First-principles data

## LaF3(0001), reaction La(OiPr)* + F* + iPrOH(g) → La(OiPr)2* + HF(g) at a top La atom (originally bonded to 9 F), 1.33 nm² cell
rev-vdW-DF2//r2SCAN+rVV10 results
remark: not checked against measurements
ligand uptake energy (negative = exothermic): 0.41 eV